| Formula | Space group | System | Functional | Remark | Result | experimental value |
|---|---|---|---|---|---|---|
| Cs3H2F | Cmmm, #65 | - | DFT-HSE06 | - | theoretical band gap 3.43 eV | - |
| Sn2CuO3 | P2_1/m, #11 | - | rev-vdW-DF2 | - | near-Fermi-level density of states (DOS, window half-width ≈ 0.4 eV) 0.240 states/eV per atom; spin polarization ratio near the Fermi energy 7.55 %; maximum spin magnetic moment on a single atom 0.128 μB | - |
| Cs5AuO2Te | P4/mmm | +0.75% uniaxial strain along [001] | DFT-r2SCAN | doubtful | electron band mass 1.04 m_e | - |
| PdSnSe4 | C2/m, #12 | initialized in the C2/m phase | rev-vdW-DF2 | - | formation energy -0.29 eV/atom | - |
| ramsdellite TiO2 | - | +1.2% [001] uniaxial strain | SCAN0 | - | theoretical band gap 5.20 eV | TiO2 (TiO2(B)): band gap = 3.0 eV (n-type) |
| MgVI4 | P2/m, #10 | - | DFT (LDA) | doubtful: it includes the strain energy of another functional's geometry | formation energy -1.05 eV/atom | - |
| Rb2MnF5 | P4/mmm | - | DFT-HSE06 | - | net magnetic moment μ 0.50 μB per atom | - |
| Pb3Sc4O9 | R3, #146 | - | vdW-DF-C09 | - | theoretical direct band gap 2.222 eV | - |
| IrSnS4 | P2/m | - | r2SCAN+D3(BJ) | - | formation energy -0.54 eV/atom | - |
| Mn5Co6Si | Immm, #71 | - | DFT-PBEsol | - | near-Fermi-level density of states (DOS, window half-width ≈ 0.4 eV) 0.678 states/eV per atom; spin polarization ratio near the Fermi energy 74.12 %; maximum spin magnetic moment on a single atom 2.701 μB | - |
| MgAuP | P6_3/mmc, #194 | - | SCAN | - | near-Fermi-level density of states (DOS, window half-width ≈ 0.2 eV) 0.186 states/eV per atom | - |
| Pb2Cd2S3Te | R3m, #160 | - | MS1 | doubtful: it includes the strain energy of another functional's geometry | formation energy -0.41 eV/atom | - |
| Sc3InN4 | C2/c | - | DFT-HSE06 | - | theoretical band gap 2.14 eV | - |
| Zn2SiO4 | I4/mmm | - | DFT-PBEsol | - | mass per unit volume 5.715 g/cm^3; mean nearest-neighbour distance 1.803 Å; lattice parameter along the a axis 3.490 Å; c 10.63 Å; average of the 9 shortest interatomic distances from the Zn site 2.370 Å | Zn2SiO4 (willemite, R-3): density = 3.9 g/cm³ |
| C5H10N10O2 | P-1 | - | DFT (LDA) | doubtful | harmonic mean of the directional hole effective masses 4.589 m_e | - |
| La2Sc3GaN6 | Pm | - | PET-OMAD-S (machine-learned potential) | - | average volume per atom 13.0 Å³/atom | - |
| Sr4Ru2CoNiSi4 | P1, #1 | - | MACE-MPA-0 (machine-learned potential) | - | polycrystalline shear wave velocity 2.290 km s⁻¹; ΘD (elastic) 262.2 K | - |
| FeNi2S4 | C2/m, #12 | with the lattice vectors of FeV2S4 | DFT-r2SCAN | doubtful | near-Fermi-level density of states (DOS, window half-width ≈ 0.2 eV) 0.371 states/eV per atom; spin polarization ratio near the Fermi energy -75.74 %; GH 40.17 GPa; Hill Young's modulus EH 103.3 GPa; maximum spin magnetic moment on a single atom 3.447 μB; Poisson's ratio from the Hill-averaged bulk and shear moduli 0.286 | - |
| Pt3AgIn2 | P4/mmm, #123 | - | DFT-r2SCAN | - | formation energy -0.34 eV/atom | - |
| AuCu2GeTe4 | I-42m, #121 | +3% (001) biaxial strain, out-of-plane dimension fixed | DFT-HSE06 | - | theoretical band gap 0.00 eV | - |
| W4Mo3 | I4/mmm, #139 | +2% [110] uniaxial strain | PET-MAD-S 1.6 (machine-learned potential) | - | average volume per atom 16.0 Å³/atom | - |
| LaAsS4 | I4_1/a, #88 | - | SevenNet-0 (machine-learned potential) | - | lowest q = 0 optical phonon frequency ν_opt (minus sign if imaginary) 57.14 1/cm | - |
| Ag3SO4F | P-43m, #215 | -3.6% (001) biaxial strain, out-of-plane dimension fixed | DFT-PBEsol | - | harmonic mean of the directional hole effective masses 1.263 m_e; E(ε) − E(0) 21.17 meV atom⁻¹; mean in-plane stress (negative in compression) -7.174 GPa | - |
| Au3Pd | I4/mmm | - | EAM (force field) | - | bulk modulus K 173 GPa | - |
| CdGa3 | Cmmm, #65 | +2% [010] uniaxial strain | DFT-r2SCAN | doubtful | E(ε) − E(0) 0.981 meV atom⁻¹ | - |
| BaHgSn | P6_3/mmc, #194 | - | SCAN | doubtful: it includes the strain energy of another functional's geometry | formation energy -0.77 eV/atom | - |
| ordered PtS1.6Se0.4 | P-3m1, #164 | +3% [1-100] uniaxial strain | sX-LDA | - | theoretical band gap 0.24 eV | - |
| ordered TiSe0.75Te1.25 | - | free-standing 2D crystal, with the lattice vectors of Zr4Se3Te5 | DFT-r2SCAN | doubtful | electron affinity 5.04 eV | - |
| C6H18AlCl3N2 | Pnma, #62 | +1% [100] uniaxial strain | HSE06+D3 | doubtful | harmonic mean of the directional hole effective masses 2.936 m_e | - |
| Li2MgCdBi2 | P-4m2 | - | DFT-r2SCAN | - | average volume per atom 26.4 Å³/atom | - |
| CuMnGaS3 | P1, #1 | magnetic configuration: parallel | WC | - | average volume per atom 19.3 Å³/atom | - |
| Mg2Hg2SeTe3 | R3m | - | DFT-PBEsol | doubtful: it relaxed to a cell whose proportions differ from the given one's by over 8% | formation energy -0.50 eV/atom | - |